Calculated properties

| Compound | Symmetry | Case | Functional | Remark | Result | lab value |
|---|---|---|---|---|---|---|
| Ba2Co(AsO4)2 | #2 | for T = 300 K | r2SCAN+U | - | 50% thermal conductivity accumulation frequency at 100 nm grain size 52 cm⁻¹; 90% thermal conductivity accumulation frequency at 100 nm grain size 183 cm⁻¹ | - |
| Ta3S2 | #39 | holes in the valence band | r2SCAN+SOC | The undoped crystal's own electrons and holes change the coefficient by 10 μV/K or more up to 10²⁰ per cm³ at 300 K, up to 10²⁰ at 600 K and up to 10²¹ at 900 K, and the second set's often at heavier doping and lower temperature too. Those values hang on the overlap, and on giving electrons and holes the same relaxation time. r2SCAN can close a real gap. HSE06 gives these bands no gap | (PF/τ)_max (300 K) 5.1 ×10¹⁰ W/(m K² s); (PF/τ)_max (600 K) 8.8 ×10¹⁰ W/(m K² s); (PF/τ)_max (900 K) 13 ×10¹⁰ W/(m K² s) | - |
| Y2Si3O3N4 melilite | - | - | r2SCAN meta-GGA | - | elastic stiffness constant C11 326 GPa; elastic stiffness constant C12 126 GPa; elastic stiffness constant C13 88.3 GPa; elastic stiffness constant C33 293 GPa; elastic stiffness constant C44 86.7 GPa; elastic stiffness constant C66 128 GPa | - |
| platinum diarsenide (PtAs2) | #205 | - | r2SCAN meta-GGA | - | highest lattice vibrational frequency 300 cm⁻¹; average phonon frequency 193 cm⁻¹; Debye temperature from the mean phonon frequency 371 K; maximum phonon gap width Δω_max 15 cm⁻¹; vibrational zero-point energy 35.9 meV per atom; isochoric specific heat capacity (298 K) 0.200 kJ/(kg K) | Debye temperature = 325 K (approximate) |
| PbCuAsO4 | P-1 | at 300 K | r2SCAN meta-GGA | - | median heat-carrier MFP 21 nm; v_median of heat-carrying phonons 1.7 km s⁻¹; median heat-carrier lifetime 12 ps | - |
| Al5O6(BO3) | Cmc21 | - | r2SCAN meta-GGA | - | longitudinal e_max 0.13 C/m2; maximum d_33 over all directions 0.9 pC/N; maximum shear piezoelectric coefficient d 1.7 pC/N; absolute value of the hydrostatic piezoelectric charge coefficient 0.0 pC/N; maximum longitudinal piezoelectric voltage coefficient g_33* 14.5 mV m/N; largest squared electromechanical coupling coefficient for thickness vibration 0.1 % | - |
| Ag2CdSiSe2S2 | #5 | - | HSE06+SOC | - | intrinsic σ/τ at 900 K 0.00017 ×10¹⁸ per Ω m s | - |
| TlRaIO6 | #149 | - | r2SCAN meta-GGA | - | vibrational free energy at 50 K 60 meV per atom; vibrational free energy at 100 K 57 meV per atom; vibrational free energy at 200 K 42 meV per atom; vibrational free energy at 298 K 20 meV per atom; vibrational free energy at 600 K -85 meV per atom; vibrational free energy at 1000 K -279 meV per atom | - |